* ZnSe (F-43m) with Cl replacing 3.12% of the Se atoms (6.9×10²⁰ cm⁻³), periodic dopants in the neutral charge state, lattice vectors of the r2SCAN-relaxed undoped host, spin-orbit effects omitted: TASK on r2SCAN geometries (remark: the same calculation in HSE06 missed its lab check) calculated band-gap change ΔEg for jellium electron doping of the pure host to the same carrier concentration -0.043 eV
* F/Si(100) at a coverage of 13.5 atoms/nm² (starting from the clean p(2×2) buckled-dimer surface), one impact of a neutral 25 eV Xe atom, along the normal, straight-in line passing 0.72 Å from F (z = +1.0 Å) and 1.81 Å from Si (z = −0.2 Å), z from the top, slab at 0 K: r2SCAN molecular dynamics (remark: not checked against measurements; the total energy wasn't well conserved; one trajectory, not a mean) Xe kinetic energy after reflection 2.10 eV, fraction of incident energy retained by the reflected Xe 8.4 %
* Sb-substituted Si dangling bond back-bonded to two C and one N near the interface between nitrided SiO₂ and 4H-SiC(11-20), Δz = 0.7 Å into 4H-SiC from interface 1: HISS (remark: one site in one model; one charge is only metastable; its depth differs with its charge; the same calculation in HSE06 missed its lab check) (-1/-2) charge transition level above the VBM of 4H-SiC 4.42 eV
* bulk crystalline LaCl₃ in P63/m, etch reaction LaCl3(s) + 3 CH3SH(g) → La(SCH3)3(g) + 3 HCl(g): rev-vdW-DF2//r2SCAN+rVV10 (remark: only r2SCAN+rVV10 has a lab check's verdict) ΔE_overall per atom removed 5.66 eV